Calculated properties

LDA predicts that GaAlN₂ (space group P3m1, No. 156) has an energy relative to the Pm structure of 3.89 meV/atom.

GFN1-xTB (tight binding) gives wurtzite SiGe (space group P63mc) an energy relative to the Pm structure of 26.51 meV/atom.

SCAN gives SiC (space group P6̄m2, No. 187) (remark: doubtful: it includes the strain energy of another functional's geometry) an energy relative to the Pm structure of 440.4 meV/atom.

PBEsol gives In₃GaN₄ (space group P6₃mc, No. 186) (remark: doubtful: it includes the strain energy of another functional's geometry) an energy relative to the Pm structure of -16.88 meV/atom.

MACE-MPA-0 (machine-learned potential) predicts that Zr₂N₂O (space group Pnma, No. 62) has an energy relative to the Pm structure of -19.80 meV/atom.

PET-OMAD-S (machine-learned potential) predicts that TaNbCN (space group Amm2, No. 38) (started as Amm2) has an energy relative to the Pm structure of 0.00 meV/atom.

bond-order (force field) predicts that Cd4SeTe3 (space group R3m) has an energy relative to the Pm structure of 2.70 meV/atom.

SevenNet-0 (machine-learned potential) gives CdZnS₂ (space group P3m1, No. 156) an energy relative to the Pm structure of 4.08 meV/atom.

SevenNet-l3i5 (machine-learned potential) gives RuCo (space group R-3m) (remark: not the ground state) an energy relative to the Pm structure of 14.37 meV/atom.

PBEsol predicts that K₂TaNbO₆ (space group Fm3̄m, No. 225) has an energy relative to the Pm structure of 1.69 meV/atom.

PBE gives 3C-GeC an energy relative to the Pm structure of -344.0 meV/atom.

LDA gives PtAu (space group P6̄m2, No. 187) (remark: doubtful: it includes the strain energy of another functional's geometry) an energy relative to the Pm structure of -5.27 meV/atom.